compound  space group  functional  result
Sn2CGe  R3m, #160  PET-MAD-S 1.6 (machine-learned potential)  ΔHf 0.63 eV atom⁻¹
Pb2ZrSnO6  Amm2  DFT-r2SCAN  average volume per atom 14.2 Å³ per atom